Task: estimate the r²SCAN result for YNi<sub>2</sub>B<sub>2</sub>C (space group I4/mmm).
Answer: volume per atom 10.7 A^3/atom

Task: estimate the r²SCAN result for the (120) face of MgV<sub>2</sub>O<sub>6</sub> (space group P-1) (remark: perhaps lowered by a distortion).
Answer: E<sub>surf</sub> 0.66 J/m2